crystal	space group	system	theory	remark	result
cubic Mo	#229	substitutional Si-Cl pair (both on Mo sites), 108-site supercell, 4.79 Å apart on lattice sites 4.46 Å apart, no shared host neighbours	r2SCAN	-	change in the relaxation volume on pairing -0.1 Å³; largest displacement of a host atom 0.09 Å; Bader charge of Si -0.54 e; shortest Si-Mo distance 2.73 Å; displacement of Si off the lattice site 0.00 Å; Bader charge of Cl -0.79 e
one Nb atom on suspended single-layer 1H-WSe₂ with two adjacent Se2 double vacancies, each an empty column	-	-	RPBE on r²SCAN+rVV10 geometries	not checked against measurements; leaving the opening costs more	barrier to pass through the sheet from where it lands 1.41 eV
amorphous-phase GeSe	-	reaction Ge-Se + HCl → Ge-Cl + H-Se of one molecule with one Ge-Se bond, at one 2.48 Å bond picked for a low product, with the attacked Ge bonded to 2 Se and 2 Ge, and the leaving Se to 2 Ge at an angle of 86° to the bond	PBE0-D3(BJ) on r²SCAN+rVV10 geometries	the same calculation in r2SCAN+rVV10 missed its lab check on reaction energies; a learned potential made the glass; other bonds change too; the molecule splits at another bond first	reaction energy (from the free gas and the empty glass, negative if favourable) -0.22 eV
amorphous gallium-zinc oxide (5:1 Ga:Zn)	-	O atom (neighbours Ga at 1.83 Å (which has 4 O), Ga at 1.95 Å (5 O), Zn at 2.07 Å (4 O)), quenched sample no. 3, free of defects, convolved with a 1 eV broadening function, energies calibrated on the observed peak of ZnO	r²SCAN with half a core hole	not checked against measurements; a learned potential made the glass	peak cross-section of the O K-edge absorption (1st of 3 peaks) 1.12 Mb; peak cross-section of the O K-edge absorption (2nd of 3 peaks) 1.07 Mb; peak cross-section of the O K-edge absorption (3rd of 3 peaks) 0.86 Mb
F diffusion away from the bulk at the Si-terminated ZrSi₂(021) surface	-	axes c < a < b, 1.6 F atoms/nm², from its most stable site 2.58 to 5.16 Å deep to that up to 2.58 Å deep	rev-vdW-DF2	not checked against measurements; the saddle leads to a state with a displaced host atom	overall barrier (without zero-point energy) 0.33 eV; zero-point correction to the barrier -0.02 eV; rate prefactor (300 °C) 5.9e+12 s⁻¹
amorphous In-Ga-Zn oxide (In:Ga:Zn = 2:1:1)	-	O atom (of those within 4 Å) whose 1s level changes most at an O vacancy (charge 0)	r2SCAN	such values missed their lab check; a learned potential made the glass; some sites may ionize in a larger cell; some sites include a lasting rearrangement of the glass	size of the quadrupole coupling C_Q of ¹⁷O (mean over the 3 sites where it's bonded to 3 In) 4.12 MHz; size of the quadrupole coupling C_Q of ¹⁷O (mean over the 3 sites where it's bonded to 3 In and 1 Zn) 2.43 MHz; size of the quadrupole coupling C_Q of ¹⁷O (mean over the 3 sites where it's bonded to 4 In) 2.34 MHz; size of the quadrupole coupling C_Q of ¹⁷O (mean over the 3 sites where it's bonded to 1 In, 1 Ga and 2 Zn) 2.22 MHz
Hf0.5Zr0.5O2/SiO2 on Si(001)	-	Si atom (bonded to 4 O at 1.62 to 1.75 Å; 2.5 Å from the defect's centre; 1.7 Å into the amorphous SiO2 from the Si/SiO2 interface at the channel's lower face) at an O vacancy (charge +2; 1.7 Å into the amorphous SiO2 from the SiO2/Hf0.5Zr0.5O2 interface nearest the channel's lower face) in a stack	HSE06 ΔSCF	atoms' shifts narrowly missed their lab check; one small model of the interface; the frozen core made Si's shifts 12% too large in test molecules; not converged with the cell's size	core-level Si 2p binding-energy shift (relative to the same atom without the defect) 0.82 eV
hydrogen-terminated silicon (110) with one Si-H bond per top-layer atom	-	etch step H2O2(g) → H2O (near the surface, with no covalent bond to it) + O (on the site's own Si and its neighbour Si), with the surface's Si-Si parted (the first reaction of H2O2 near the Si-Si back bond of (*Si)(*SiH)SiF2; once the site has reacted with 1 HF), lateral cell size: 1.25 nm²	transition-state theory on HSE06-D3(BJ)//r²SCAN+rVV10	r2SCAN+rVV10 missed its lab check on barriers; another bond may react more easily	log10 of the rate of crossing the barrier in s⁻¹ (from the gas at 1 Torr, per free site, 25 °C) -4.8; log10 of the rate of crossing the barrier in s⁻¹ (from the gas at 1 Torr, per free site, 250 °C) -2.0; log10 of the rate of crossing the barrier in s⁻¹ (from the gas at 1 Torr, per free site, 600 °C) -0.3; log10 of the rate constant of crossing the barrier in s⁻¹ (from the adsorbed state, 25 °C) 1.4; log10 of the rate constant of crossing the barrier in s⁻¹ (from the adsorbed state, 250 °C) 5.7; log10 of the rate constant of crossing the barrier in s⁻¹ (from the adsorbed state, 600 °C) 8.0
elementary step NiCl₂* → NiCl* + Cl* on the Si termination of NiSi₂(111) at 6.1 nm⁻² I precoverage	-	periodic surface cell of 1.15 square nanometres	harmonic transition-state theory on optB88-vdW//rev-vdW-DF2	the same calculation in rev-vdW-DF2 missed its lab check on clean surfaces' barriers; any barrier to entering the layer is left out; further bonds break past the saddle	log10 of the reaction probability per collision from the gas (300 °C, if the layer doesn't block it) 0.0
A-La₂O₃	-	Zn substitutional on La (Zn(La)), charge -2, spin 1/2, about Cs symmetry, nucleus: La with 7 O at 2.38 to 2.74 Å, 5.51 Å from the atom with the most spin, mean of 2 alike	HSE06	this charge is never the stable one; the isotropic part lacks core polarization	isotropic ¹³⁹La hyperfine coupling a 24.4 MHz; axial ¹³⁹La hyperfine coupling b (A∥ = a + 2b) 1.11 MHz
α-cristobalite SiO₂(101) with a single-silanol density of 4.9 nm⁻²	-	reaction O-Si(NMe2)3* + H2O → O-Si(NMe2)2(OH)* + HNMe2 (co-reactant's ligand exchange; following O-H* + Si(NMe2)4 → O-Si(NMe2)3* + HNMe2; the grafted Si is bonded to one O of the surface), computational cell spanning 1.63 nm^2	r²SCAN+rVV10	-	highest occupied level of the slab (before the step, relative to vacuum) -5.37 eV; lowest unoccupied level of the slab (before the step, relative to vacuum) -0.88 eV; highest occupied level of the slab (after the step, with any gaseous product gone, relative to vacuum) -5.02 eV; lowest unoccupied level of the slab (after the step, with any gaseous product gone, relative to vacuum) -1.27 eV
amorphous In-Zn oxide (In:Zn = 5:1)	-	In atom (bonded to 5 O; 2.97 Å from the defect) at interstitial H (charge -1; as H on metal; nearest metals In at 1.8 Å, In at 2.2 Å, In at 2.8 Å, In at 3.0 Å and In at 3.3 Å)	r2SCAN	not checked against measurements; a learned potential made the glass; the structure isn't a minimum in HSE06; usually not the lowest form at this charge; without the cell's charged background, about 0.2 eV higher per unit of positive charge; with the core hole its sign may differ	initial-state In 1s binding-energy shift (relative to its element's mean in the defect-free film) -0.08 eV; initial-state In 1s binding-energy shift (relative to the same atom without the defect) -0.01 eV
alpha-GaN	-	Mn–Sc defect pair (Mn(Ga)–Sc(Ga)), charge +1, spin 3/2, about Cs symmetry, nucleus: Ga with 4 N at 1.93 to 1.97 Å, 3.19 Å from the atom with the most spin, mean of 2 alike	r²SCAN on HSE06 geometries	the isotropic part lacks core polarization; in a test radical the isotropic part was over 25% off the all-electron value	isotropic ⁶⁹Ga hyperfine coupling a 32.4 MHz; axial ⁶⁹Ga hyperfine coupling b (A∥ = a + 2b) 2.15 MHz
gaseous ZnMe(OAc)	-	name: (acetato)(methyl)zinc	G0W0@ωB97X-D3(BJ)//ωB97X-D3(BJ)	-	binding energy of occupied level 1 (counted from the highest, with levels of like energy grouped) 10.4 eV
β-SiC	-	Mg substitutional on Si (Mg(Si)), net spin moment: 2 μB for charge 0, 1 μB for charge -1	r2SCAN	-	mass-weighted displacement ΔQ between the charge states (0/-1) 0.65 amu^½ Å; largest displacement of an atom between the charge states (0/-1) 0.06 Å
homogeneous gas-phase protolytic reaction between GeH₃NH₂ and NH₃ producing GeH₂(NH₂)₂ and H₂	-	-	ωB97X-D3(BJ)	-	Ge-N distance (new bond in the first product) 1.83 Å; Ge-N Mayer bond order (new bond in the first product) 1.08; Hirshfeld charge on the Ge in the first product 0.40 e; H-H distance (new bond in the second product) 0.76 Å; H-H Mayer bond order (new bond in the second product) 1.00
amorphous indium-zinc oxide (1:2 In:Zn)	-	O atom (bonded to 3 In and 1 Zn; to 3 In without the defect; 2.71 Å from the defect) at an O vacancy holding two H (charge 0; as two H on metals; the missing O was bonded to 2 In and 2 Zn; nearest metals Zn at 1.9 Å, In at 2.4 Å, Zn at 2.6 Å, In at 2.8 Å and Zn at 3.0 Å)	HSE06 on r²SCAN geometries	such values missed their lab check; a learned potential made the glass; the sign means little, as η is near 1	quadrupole coupling C_Q of ¹⁷O -3.83 MHz
amorphous InGaZnO_x (In/Ga/Zn molar ratio 1/3/6)	-	O atom (bonded to 1 Ga and 2 Zn; 2.38 Å from the defect) at an O vacancy (charge +2; the missing O was bonded to 2 Ga and 1 Zn; nearest metals Ga at 1.8 Å, Zn at 1.9 Å, Ga at 2.7 Å, In at 3.1 Å and Zn at 3.1 Å)	r2SCAN	not checked against measurements; a learned potential made the glass; without the cell's charged background, about 0.2 eV higher per unit of positive charge; with the core hole its sign may differ	initial-state O 1s binding-energy shift (relative to its element's mean in the defect-free film) -0.04 eV; initial-state O 1s binding-energy shift (relative to the same atom without the defect) -0.08 eV
NiSi	Pnma	Rh migration by the vacancy mechanism, on Ni's site, paired with a vacancy of Ni, axes b < a < c	optB86b-vdW on r²SCAN geometries	the same calculation in r2SCAN missed its lab check	activation energy of diffusion at a fixed vacancy concentration 2.43 eV
loss of one I atom from adsorbed SiBrI to the surface, forming SiBr* and I*, on Si-terminated Mo₅Si₃(110)	-	-	rev-vdW-DF2	this method missed its lab check	activation barrier from the adsorbed reactant 0.29 eV
bare (110)-oriented copper surface	-	ordered monolayer of the amine C8H19N (R-NH2 → RNH2*, R = octyl), surface density 4.46 molecules per nm², 2 in each cell	optB88-vdW on rev-vdW-DF2 geometries	this kind of calculation missed its lab check; such changes were mostly too negative; noisy by about 0.05 eV; a thicker slab binds a little more weakly	change in work function on coating -2.52 eV
amorphous InGaZnO_x (In/Ga/Zn molar ratio 2/3/1)	-	Ga atom (bonded to 4 O; 3.09 Å from the defect) at an O vacancy with one H 2.6 Å away (charge -1; as H on metal; the missing O was bonded to 3 In; the metals nearest to the vacant site are In at 1.5 Å, In at 2.0 Å, In at 2.3 Å, Ga at 3.1 Å and Zn at 3.2 Å)	r2SCAN	such values missed their lab check; a learned potential made the glass; metals trap two of the electrons, and in HSE06 such forms are almost never as stable as charge +1	quadrupole coupling C_Q of ⁷¹Ga -14.4 MHz; field-gradient asymmetry η 0.72
amorphous InGaZnO_x (In/Ga/Zn molar ratio 5/1/6)	-	Zn atom (bonded to 5 O at 1.96 to 2.26 Å), pristine structure from quench run 5	LAK on r²SCAN geometries	such values missed their lab check; a learned potential made the glass	quadrupole coupling C_Q of ⁶⁷Zn -22.7 MHz
bixbyite Y₂O₃	-	Bi substitutional on Y (Bi(Y)), charge -3, spin 1/2, on the Y site with 6 O at a mean 2.28 Å, about C1 symmetry, nucleus: O with 3 Y at 2.14 to 2.26 Å, 3.26 Å from the atom with the most spin	HSE06	this charge is never the stable one	isotropic ¹⁷O hyperfine coupling a -9.35 MHz; axial ¹⁷O hyperfine coupling b (A∥ = a + 2b) -1.92 MHz; quadrupole coupling eQVzz/h of ¹⁷O -1.13 MHz; field-gradient asymmetry η 0.16; net spin on the atom (in its Voronoi cell) 0.019 electrons; net s spin on the atom (in its PAW sphere) 0.001 electrons
monolayer MoS₂ with Cl substituting for S at 1.4 per nm²	-	recoil ejection of Cl from the surface, Cl recoil perpendicular to and away from the surface, outermost site, 3 Cl–Mo surface bonds, cell area 1.40 nm², 0 K	r2SCAN	not checked against measurements	frozen-atom removal energy (to take neutral Cl far away with every atom frozen) 2.96 eV
substitutional Cd on the Al site at the 180° domain wall lying in the (11-20) plane of wurtzite AlN	-	armchair domain wall, defect charge -1, wall area per defect 107 Å², moving as a flat plane	HSE06 on r²SCAN+rVV10 geometries	not checked against measurements; uncorrected for its images' field, which can attract the wall	barrier for the wall to step through the defect (easier direction) 1.972 eV; barrier for the wall to step through the defect (harder direction) 1.972 eV; highest overall climb for the wall to pass the defect (easier direction) 2.269 eV; highest overall climb for the wall to pass the defect (harder direction) 2.269 eV
Hf1 O4 Zr1	#7	Al–Al defect pair (Al(Hf)–Al(Zr)), polar orthorhombic phase, Hf and Zr in alternate (001) planes, charge -1, spin 1/2, about C1 symmetry, nucleus: Zr with 7 O at 2.01 to 2.40 Å, 2.4 Å from the atom with the most spin	HSE06	this charge is never the stable one	quadrupole coupling eQVzz/h of ⁹¹Zr -51.9 MHz; field-gradient asymmetry η 0.43; net spin on the atom (in its Voronoi cell) -0.007 electrons; net s spin on the atom (in its PAW sphere) -0.001 electrons; net d spin on the atom (in its PAW sphere) -0.005 electrons
amorphous InGaZnO_x (In/Ga/Zn molar ratio 1/4/1)	-	O atom (neighbours Ga at 1.91 Å (which has 5 O), Ga at 2.02 Å (4 O), In at 2.32 Å (6 O), In at 2.35 Å (6 O); 1.75 Å from the defect) at an O vacancy (charge +2; the missing O was bonded to 3 Ga; nearest metals Ga at 1.6 Å, Ga at 2.3 Å, Ga at 3.0 Å, Ga at 3.2 Å and Ga at 3.3 Å)	r2SCAN	such values missed their lab check; a learned potential made the glass; includes a lasting rearrangement of the glass	quadrupole coupling C_Q of ¹⁷O -2.70 MHz; field-gradient asymmetry η 0.78
gaseous GaH3(NCMe)	-	name: (acetonitrile)trihydridogallium	binary-encounter-Bethe (BEB) theory on G0W0 levels//ωB97X-D3(BJ)	not checked against measurements	electron-impact ionization rate coefficient (Maxwellian electrons, kT = 2 eV) 3.2e-16 m³/s; electron-impact ionization rate coefficient (Maxwellian electrons, kT = 3 eV) 2.5e-15 m³/s; electron-impact ionization rate coefficient (Maxwellian electrons, kT = 5 eV) 1.5e-14 m³/s; electron-impact ionization rate coefficient (Maxwellian electrons, kT = 10 eV) 7.6e-14 m³/s
reaction Ni(CH2CHCH2)(Cp)* → Ni(Cp)* + CH2CHCH2* on Al/Ni-terminated NiAl(110) precovered with 2.1 CH3CH(CH2)CH3 per nm²	-	periodic surface cell of 0.94 square nanometres	rev-vdW-DF2	this method missed its lab check on clean surfaces' barriers; the path may rise further; only an estimate, as no saddle converged	activation barrier from the adsorbed reactant 0.67 eV; energy of the transition state relative to the gas-phase reactant -0.04 eV
amorphous indium-zinc oxide (2:1 In:Zn)	-	Zn atom (bonded to 4 O; to 5 O without the defect; 3.30 Å from the defect) at interstitial H (charge -1; as H on metal; nearest metals In at 1.9 Å, In at 2.0 Å, In at 2.2 Å, In at 3.0 Å and Zn at 3.3 Å)	r2SCAN	not checked against measurements; a learned potential made the glass; usually not the lowest form at this charge; includes a lasting rearrangement of the glass; without the cell's charged background, about 0.2 eV higher per unit of positive charge; with the core hole its sign may differ	initial-state Zn 1s binding-energy shift (relative to its element's mean in the defect-free film) 0.24 eV; initial-state Zn 1s binding-energy shift (relative to the same atom without the defect) 0.15 eV
gaseous CoCp(NCMe)	-	name: (acetonitrile)(cyclopentadienyl)cobalt	ωB97M-V//ωB97X-D3(BJ)	the singlet is spin-contaminated, so the true gap may differ much; a ground state's spin is unsure	electronic energy of the singlet relative to the triplet 0.45 eV